First-principles data

DFT (r2SCAN) gives Al_Si-C_i in 4H-silicon carbide (4H polytype, charge +3, Cs symmetry, atom: the defect's Al, with 5 C and 2 Si as neighbours) (remark: further local modes may be missing) a largest wavenumber from the one-atom partial Hessian (rest of the lattice frozen) of 578 1/cm, an Einstein-oscillator wavenumber ν̃_E for one atom vibrating along its second-stiffest axis in an otherwise rigid lattice of 456 1/cm and an Einstein wavenumber along the softest principal axis (all other atoms fixed) of 328 1/cm.
DFT (r2SCAN) predicts that Li_i in wurtzite gallium nitride (No. 186) (charge +1, C3v symmetry, atom: the defect's Li, with 3 N and 6 Ga as neighbours) has a largest wavenumber from the one-atom partial Hessian (rest of the lattice frozen) of 588 1/cm, an Einstein-oscillator wavenumber ν̃_E for one atom vibrating along its second-stiffest axis in an otherwise rigid lattice of 582 1/cm and an Einstein wavenumber along the softest principal axis (all other atoms fixed) of 471 1/cm.